Calculated properties

| Compound | Space group | System | Theory | Remark | Result |
|---|---|---|---|---|---|
| Al1 Au2 Mn1 | No. 123 | neutral Mn vacancy (VMn), 32-site supercell | PBEsol | not the ground state | density of states N(E) averaged over approximately EF ± 0.4 eV 0.535 states/eV per atom; spin polarization P close to the Fermi level -36.39 %; total spin moment per cell 26.02 μ_B; largest on-site spin moment 3.834 μ_B |
| N3 Ta2 W1(112̄0) | No. 187 | 5.8 Å thin film | r2SCAN+SOC | - | electron work function 4.62 eV |
| CdZn4S3Te2 | Imm2 | - | Stillinger-Weber (force field) | - | bulk modulus 80 GPa |
| HfPo | P63/mmc | (10-10) surface, 9.6 Å film | r2SCAN | - | surface formation energy 0.38 J m-2 |
| Ge3 Si10 Sn1 | No. 160 | - | optB88-vdW | - | density of states N(E) averaged over approximately EF ± 0.4 eV 0.090 states/eV per atom |
| Cr1 F6 Ni1 | No. 148 | Cl substituting for F (ClF), site fraction 1/24 | HSE06 | - | energy of substitution 2.67 eV |
| Nb2 S2 Te1 | No. 8 | - | MACE-MPA-0 (machine-learned potential) | doubtful: it relaxed to a cell whose proportions differ from the given one's by over 8% | speed of sound (shear waves, polycrystal) 1.724 km/s; θD from elastic constants 199.5 K |
| Si1 V5 | No. 65 | - | HSE12s | - | density of states N(E) averaged over approximately EF ± 0.2 eV 0.523 states/eV per atom |
| Au1 Ga1 Te2 | No. 72 | 2D sheet, 2 monolayers | TASK | - | calculated electronic band gap 1.27 eV |
| W2Mo2Si6GeC9 | Pm | close pair | PET-OMAD-S (machine-learned potential) | doubtful: the cell's symmetry or starting geometry may have kept it from a lower structure | pair interaction energy E_int (negative values indicate attraction) -0.782 eV |
| Eu1 Hg3 | - | (0001) thin film, ≈8 Å thick, Eu → La substitution at the outermost Eu sites | HSE06 | - | largest on-site spin moment 7.034 μ_B |
| wolframite-type ScNbO₄ | - | Ge substituting for Nb (GeNb), site fraction 1/8 | r2SCAN | - | total spin moment per cell 1 μ_B; largest on-site spin moment 0.329 μ_B |